the reaction Rh(C2H4)* → Rh* + C2H4* on Rh(100) was studied in harmonic transition-state theory on optB88-vdW//rev-vdW-DF2 (remark: the same calculation in rev-vdW-DF2 missed its lab check on barriers; an earlier saddle may be higher), where its log10(kf/s⁻¹) at 200 °C equals 8.6, its log10(kf/s⁻¹) at 300 °C equals 9.3, its log10(kf/s⁻¹) at 400 °C equals 9.7 and its 300 °C reverse rate constant per site at unit coverages, log10(k/s⁻¹) equals 10.2.
Within r²SCAN, Hg on Ti's site in tetragonal SrTiO3 [I4/mcm] (net spin 0 μB at charge +2 and 1 μB at charge +1) (remark: one charge is never the lowest (negative U); depends on the cell's size; may include a distortion of the host itself; such values missed their lab check) is found to have a reorganisation energy λ for q = +2, starting at the q = +1 equilibrium geometry of 0.84 eV, a Huang–Rhys factor S for relaxation in charge state +2 from the geometry of charge state +1 of 16, a ħΩ (charge +2, +2/+1 configuration coordinate) of 43 meV, a reorganisation energy λ for q = +1, starting at the q = +2 equilibrium geometry of 1.05 eV, a Huang–Rhys factor S for relaxation in charge state +1 from the geometry of charge state +2 of 19 and a ħΩ (charge +1, +2/+1 configuration coordinate) of 47 meV.
Within optB86b-vdW on r2SCAN geometries, rhodium diffusion by exchange with a vacancy in columbium carbide (NbC) [No. 225] (substitutional on the C site, paired with V_C) (remark: not checked against measurements) is found to have a vacancy–solute binding energy, positive for attraction of 0.01 eV.
Within HSE, Mo on Sn's site in rutile SnO2 [P42/mnm] (net spin 1 μB at charge +1 and 2 μB at charge 0) is found to have a ΔQ (+1/0) of 1.07 amu^½ Å and a maximum ionic displacement between the +1 and 0 charge states of 0.08 Å.
The etch step Cl2(g) → Cl (on 1 As) + Cl (on 1 Ga) (Cl2 breaking its Cl-Cl bond) on clean In₀.₅Ga₀.₅As(110) (1.46 nm² supercell) was studied in HSE06-D3(BJ)//r2SCAN+rVV10 (remark: not checked against measurements; the alloy is an ordered stand-in), where its reaction energy ΔEr (product relative to isolated reactants) equals -2.89 eV.
Within transition-state theory on r2SCAN+rVV10, one NH3 molecule in amorphous SiOₓ with x = 1.5 (modelled as Si44O66) (at one cell's bottleneck, in a ring of 10 Si and 4 O atoms, centred 1.7 Å from the nearest atom of the undisturbed glass, closest contact H to O 1.98 Å) (remark: not checked against measurements; the glass is a bond-switching model; for the intact gas, which may also react with the glass; a lower path may be missing; uncertain by an order of magnitude or more; a real film may be far more permeable) is found to have a cell-specific log10 permeability (mol/(m s Pa), dilute gas, T = 200 °C) of -23.3, a cell-specific log10 permeability (mol/(m s Pa), dilute gas, T = 400 °C) of -21.1 and a cell-specific log10 permeability (mol/(m s Pa), dilute gas, T = 900 °C) of -18.8.
The reaction Zr* + 4 F* + PMe3(g) → Zr vacancy + ZrF4(PMe3)(g) at a top Zr atom (originally bonded to 6 F; already out on the surface, 6.4 Å from its lattice site) on F-covered monoclinic ZrO₂(1̄11), 18.0 F atoms/nm² (restructured surface, 1.33 nm² supercell) was studied in rev-vdW-DF2//r2SCAN+rVV10 (remark: not checked against measurements; the surface has many rebuilt forms, and lower ones may exist; the surface is metastable, as it has a lower form), where its net reaction energy per atom removed equals 1.22 eV.
Within HISS, the •Ga≡N3 defect near the interface of SiO₂ on polar-face GaN (0.7 Å into the GaN from interface 1, the Ga face, (0001), of GaN against SiO2, total charge 0, reaction: among the atoms of Ga-H + H′2, a step that breaks Ga-O, Ga-H and H-H and forms Ga-H and H-H) (remark: one path at one site in one model; not checked against measurements) is found to have an IS energy vs. isolated neutral passivated site + H₂(g) of 0.02 eV.
The etch step (*Ge)GeF3 + HF(g) → *GeH + GeF4(g) (HF breaking the last Ge-Ge back bond; once the site has reacted with 2 F2) on Ge(110) with a single fluorine atom chemisorbed on each first-layer germanium atom (1.36 nm² supercell) was studied in transition-state theory on HSE06-D3(BJ)//r2SCAN+rVV10 with a ωB97M-V cluster correction (remark: r2SCAN+rVV10 missed its lab check on barriers), where its log₁₀ of the barrier-crossing rate (s⁻¹ per free site) from the gas phase at 25 °C and 1 Torr equals -31.4, its log₁₀ of the barrier-crossing rate (s⁻¹ per free site) from the gas phase at 250 °C and 1 Torr equals -16.8, its log₁₀ of the barrier-crossing rate (s⁻¹ per free site) from the gas phase at 600 °C and 1 Torr equals -8.8, its log10 of the rate constant in s⁻¹ for reaction from the adsorbed state at 25 °C equals -25.4 and its log10 of the rate constant in s⁻¹ for reaction from the adsorbed state at 250 °C equals -9.5.
The reaction O-H* + O-HfCl3* → (O)2HfCl2* + HCl (later ligand exchange; following O-H* + HfCl4 → O-HfCl3* + HCl; the grafted Hf is bonded to one O and one OH of the surface) on amorphous HfO₂ with 6.7 OH groups per square nanometer (surface cell area 1.19 nm²) was studied in rev-vdW-DF2//r2SCAN+rVV10 (remark: r2SCAN+rVV10 missed its lab check on barriers; a higher saddle may lie on the way; may be largely strain; one patch of a glass that a learned potential made), where its ΔE‡ equals 0.90 eV, its reverse activation barrier measured from the adsorbed final state equals 0.25 eV and its max(Ej − Ei) over all states i and later states j of the reaction path, including the desorbed state equals 1.05 eV.
a ferroelectric o-phase (Pca21) Hf₀.₅Zr₀.₅O₂ (001) layer between two grounded Ti-terminated TiN (111) contacts (8 cation planes thick, ordered alloy, rock-salt TiN strained to fit the film, single domain, polarization counted from cubic fluorite, with Ge in place of all the outermost cations at its top interface) was studied in PBEsol on r2SCAN+rVV10 geometries (remark: not checked against measurements; an interface reacted), where its difference in average electron barrier height of the two interfaces (polarization up minus down) equals -0.04 eV and its [E(P↑) − E(P↓)]/A equals -0.88 J m⁻².
an extra Co atom in amorphous SrTiO3 (mean over cells' lowest sites) was studied in r2SCAN+rVV10 on r2SCAN geometries (remark: not checked against measurements; a learned potential made the glass), where its ε(2+/3+) − Ev equals 0.82 eV, its ε(1+/2+) − Ev equals 2.39 eV and its ε(0/1+) − Ev equals 3.25 eV.
Within r²SCAN, La migration by the vacancy mechanism in HfN [Fm-3m] (on Hf's site, paired with a vacancy of Hf) (remark: not checked against measurements; activation energies built on it missed their lab check) is found to have a 3D migration barrier of 4.46 eV and an energy of the highest solute–vacancy exchange transition state above the lowest-energy solute–vacancy pair of 3.52 eV.
Ru at the Σ9 (114)[11̄0] symmetric tilt grain boundary in fcc Ir (solute in place of Ir, solute density per area 3.19 nm⁻²) was studied in PBEsol with spin–orbit coupling + Landauer transport (remark: the same calculation in r2SCAN missed its lab check on pure metals' clean boundaries; a lower structure may exist; the solute hardly binds there; the solute's site lies off the boundary plane; may not be converged), where its impurity-induced excess boundary resistance (resistance × area) equals 0.013 fΩ m², its area-specific resistance equals 0.598 fΩ m², its average probability of electron reflection equals 53.8 % and its specific Landauer conductance (per unit area) equals 0.9003 ×10¹⁵ S/m².
Within r2SCAN with a full core hole, the O atom (of those within 4 Å) whose 1s level changes most at an O vacancy (charge +2) in amorphous oxide with a metal composition of In:Ga:Zn = 3:2:1 (remark: such values missed their lab check; a learned potential made the glass; some sites aren't minima in HSE06; some sites include a lasting rearrangement of the glass) is found to have a mean O K-edge centroid energy for 36 sites (528–548 eV window, 1 eV broadening, calibrated against the experimental ZnO peak) of 538.42 eV, an O K-edge XANES centroid energy (min. of 36 sites, range 528–548 eV, broadening 1 eV, calibrated to the expt. ZnO peak) of 538.09 eV, a max E_centroid across 36 sites for O K-edge XAS (528–548 eV, 1 eV broadening, calibrated on the measured ZnO peak) of 538.84 eV, a 1σ width of the distribution of O K-edge spectral centroids over 36 absorbing sites of 0.22 eV, an E_centroid (O K-edge XAS, 528–548 eV, 1 eV broadening, calibrated to expt. ZnO peak, avg. of the 4 sites bonded to 2 In + 1 Ga) of 538.34 eV and an O K-edge XAS centroid (528–548 eV, 1 eV broadening, calibrated to the measured ZnO peak, averaged over the 5 O sites bonded to 2 In, 1 Ga and 1 Zn) of 538.40 eV.
Within ωB97X-D3(BJ), the gas-phase ligand exchange MoO2I2 + Al(N(CH3)2)3 → MoO2(N(CH3)2)I + Al(N(CH3)2)2I is found to have a length of the reacting Mo–I bond in the first reactant of 2.57 Å, a Mo-I Mayer BO (reacting bond, reactant 1) of 1.12, a q(Mo) (Hirshfeld, reactant 1) of 0.75 e, a length of the reacting Al–N bond in the second reactant of 1.78 Å, a Mayer bond index for the Al-N bond that reacts in the second reactant of 1.11 and a Hirshfeld charge at the Al center of the second reactant of 0.58 e.
The reaction Ga-O-H* + ZrCl4 → Ga-O-ZrCl3* + HCl (next cycle's ligand exchange; following O-H* + GaMe3 → O-GaMe2* + CH4 and then O-GaMe2* + H2O → O-GaMe(OH)* + CH4 and then O-GaMe(OH)* + H2O → O-Ga(OH)2* + CH4; the grafted Ga is bonded to one O and one OH of the surface) on α-cristobalite SiO₂(101) slab with 4.9 single Si–OH groups per square nanometer of surface (1.63 nm² surface cell) was studied in HSE06-D3(BJ)//r2SCAN+rVV10 (remark: the starting surface has a lower form), where its lowest unoccupied energy level of the product slab with respect to vacuum, without any gaseous by-product equals -2.73 eV.
Within LAK on r2SCAN geometries, a Zn atom (bonded to 4 O at 1.88 to 2.13 Å) in amorphous In-Ga-Zn oxide (In:Ga:Zn = 3:1:1) (defect-free, quenched sample 8) (remark: such values missed their lab check; a learned potential made the glass; the sign means little, as η is near 1) is found to have a ⁶⁷Zn quadrupolar coupling constant C_Q of 27.2 MHz.
An O atom (bonded to 4 In at 2.10 to 2.33 Å) (the higher in coupling of 2 such) in amorphous In₂O₃ (sample 5, generated by quenching, no defect introduced) was studied in r2SCAN with semicore states (remark: such values missed their lab check; a learned potential made the glass), where its electric quadrupole coupling constant C_Q of the O-17 nucleus equals 1.88 MHz.
MoO₂Br₂* → MoOBr₂* + O* on Mo(321) precovered with 5.4 Al/nm² (1.11 nm² surface supercell) was studied in harmonic transition-state theory on rev-vdW-DF2 (remark: this method missed its lab check on clean surfaces' barriers; may be too fast, as any rise to the separated fragments isn't counted), where its common logarithm of the reaction probability per molecule striking the surface from the gas at 300 °C equals 0.0.
a perovskite cell of 8 BaZrO₃ units with 1 of its zirconium atoms replaced by germanium (stress-free, space group Pm-3m, pseudocubic axes a ≤ b ≤ c, single domain at 0 K and fixed strain) was studied in r2SCAN+rVV10 with PBEsol's Born charges and ε∞ (remark: this method missed its lab check; its symmetry isn't settled), where its min. principal dielectric constant (static) equals 47.9, its intermediate principal static dielectric constant equals 47.9 and its max. principal static k-value equals 47.9.
ClF3 adsorbed on bare β-Si3N4(0001) (coverage 0.67 per nm², reacted: split into Cl (on N) and 3 × F (on Si), 3 Cl-F bonds opened) was studied in HSE06-D3//r2SCAN+rVV10 (remark: not checked against measurements; its spin isn't that in which it was relaxed; the surface is metastable, as it has a lower form), where its E_ads for reactive adsorption from the gas phase (negative if exothermic) equals -12.63 eV.
An O atom (bonded to 2 Hf at 1.98 Å with an angle of 169°; 1.0 Å from the defect's centre; 2.4 Å into the amorphous HfO2 from the interface) at an O vacancy (charge 0; 1.9 Å into the amorphous HfO2 from the interface) in a stack of a-HfO₂/a-InGaZnO₄ stack was studied in HSE06 ΔSCF (remark: atoms' shifts narrowly missed their lab check; one small model of the interface; includes a wider rearrangement of the stack; atoms move off their sites; the carrier is trapped on other atoms nearby), where its O 1s XPS peak shift toward higher binding energy from the average position inside the amorphous HfO₂ before the defect is introduced equals -0.62 eV.
Within ωB97M-V/SMD//B3LYP-D4, the aqueous cleavage of the Ge-O bond of GeH3-OH by water (3 further explicit waters, in pure water, associative path) (remark: this method missed its lab check) is found to have a ΔEel(separated reactants → reactant complex) of -22.8 kJ/mol, an electronic energy change from the isolated reactants to the first TS (germanium–oxygen bond formation and 2 hydrogen transfers) of 67.3 kJ/mol, an electronic energy of the intermediate adduct with respect to the isolated reactants of 66.8 kJ/mol, a ΔE‡_elec (separated reactants → TS2, Ge–O bond rupture, 2 × H transfer) of 64.8 kJ/mol and an electronic energy of the exit-channel complex relative to the separated-reactant asymptote of -22.8 kJ/mol.